Computed values

[DFT (r2SCAN)] 4H-SiC (P63mc, #186), Mg–P defect pair (MgSi–PC), on the quasi-cubic site of C and the quasi-cubic site of Si, net spin 2 μB at charge +1 and 1 μB at charge 0 (remark: the spin is unsure; such values missed their lab check): emission width at 0 K (electron capture at charge +1) = 0.30 eV
[DD-r²SCAN] monoclinic ZrO2, C substitutional on O (CO), oxygen site having 3 zirconium neighbours, mean distance 2.09 Å, excess of spin-up over spin-down worth 2 μB at charge +2 and 1 μB at charge +1, charge +2 relaxed to a metastable form (remark: one charge is never the lowest (negative U); such values missed their lab check): emission width at 0 K (electron capture at charge +2) = 0.52 eV